Computed values

Task: estimate the r2SCAN result for the (110) surface plane of tetragonal WCaSr₂O₆ (remark: from the mean of two faces 0.9 eV apart; the crystal distorts in a learned potential).
Answer: semilocal electron affinity 2.02 eV and semilocal ionisation energy 5.57 eV

Q: What does r2SCAN+rVV10 give for the (010) surface plane of orthorhombic lithium indium disulfide?
A: The semilocal electron affinity is 3.96 eV and the semilocal ionisation energy is 6.71 eV.